According to r²SCAN+rVV10 shifted to the HSE06 gap, YScTe3 (P21/m) has a refractive index at long wavelengths of 3.04, an electronic permittivity of 9.22, a refractive index at 589 nm of 3.48, a birefringence at long wavelengths of 0.131, a birefringence at 589 nm of 0.039 and an onset of direct absorption at 1 per μm of 1.60 eV.